Computed values

silicon-rich a-SiN:H ([H] = 13 at.%, cell composition Si$_{52}$N$_{56}$H$_{16}$), reaction Si-H + H2 → Si-H + H2 of one molecule with one Si-H bond, at one 1.46 Å bond picked as typical, with the attacked Si bonded to 1 H, 2 N and 1 Si, and the leaving H to 1 Si, with the molecule beside it, before it reacts by r²SCAN+rVV10 (remark: the glass is a bond-switching model) -> Bader charge on Si at the site of attack 2.34 e, net Bader charge on the departing H -0.67 e, partial charge (Bader) on the attacking H of the molecule -0.02 e, Bader charge on the transferred H atom 0.00 e
hexagonal La2O3 [P-3m1], N on O's site next to Zr on La's site, charge +3, spin 1/2, on the O site with 4 La at a mean 2.39 Å, about C1 symmetry, nucleus: Zr with 5 O at 2.08 to 2.17 Å and 1 N at 2.25 Å, part of the defect, 2.25 Å from the atom with the most spin by PBEsol on HSE06 geometries (remark: the isotropic part lacks core polarization) -> ⁹¹Zr anisotropic hyperfine coupling constant b (A∥ = a + 2b) -1.93 MHz